Formula; Space group; System; Method; Result
Zr6NO; R-3; Se substituting for N, 1 in 4; r2SCAN meta-GGA; "lattice constant a 5.700 Å; c lattice constant 15.99 Å; mean dopant-site bond length (CN = 6) 2.552 Å; change in cell volume per atom 3.429 %"
boron carbide (B₁₃C₂); -; N incorporated on the B sublattice (next to 5 B and 1 C), 1-in-52 replacement; r2SCAN meta-GGA; "lattice constant a 5.609 Å; c lattice constant 12.17 Å; mean dopant-site bond length (CN = 6) 1.746 Å; change in cell volume per atom -0.611 %"
Tl₆Na₂TeBr₇; Imm2; small pair separation; DFT (PBEsol); "lattice constant a 12.99 Å; b-axis length 18.92 Å; c lattice constant 8.786 Å; minimum Te–Te separation 2.799 Å"
Sc3Pd2Ni; P4/mmm; -; r2SCAN meta-GGA; "lattice constant a 3.223 Å; c lattice constant 9.876 Å"